Calculated properties

Within r²SCAN, the (100) surface plane of tetragonal PdBaGeSi2 (I4mm) (4.4 Å slab) is found to have an E_surf of 0.8 J/m2.
The (10-10) surface of Nb6C5N (P-31m) (9.2 Å film) was studied in r²SCAN, where its E_surf equals 3.4 J/m2.
The (11-20) surface of RbLuO2 (P63/mmc) (5.1 Å film) was studied in MACE-MPA-0 (machine-learned potential), where its E_surf equals 1.0 J/m2.
The (001) surface of Ir2Ni (Pnma) (11.8 Å film) was studied in LDA (remark: doubtful: it includes the strain energy of another functional's geometry), where its E_surf equals 3.3 J/m2.
Within LDA, the (100) surface plane of tetragonal Pd2Sc3 (P4/mbm) (10.9 Å slab) (remark: doubtful: it includes the strain energy of another functional's geometry) is found to have an E_surf of 1.6 J/m2.
Within PBEsol, the (11-20) surface of Ni2Au3CuSn6 (P-31m) (10.7 Å film) is found to have an E_surf of 1.0 J/m2.
Within SevenNet-l3i5 (machine-learned potential), the (100) surface plane of orthorhombic potassium difluoroiodate (Pca2_1) (8.3 Å slab) is found to have an E_surf of 0.2 J/m2.
Within LDA, the (010) surface plane of monoclinic Mo3Ti (P2_1/m) (8.8 Å slab) (remark: doubtful: it includes the strain energy of another functional's geometry) is found to have an E_surf of 3.1 J/m2.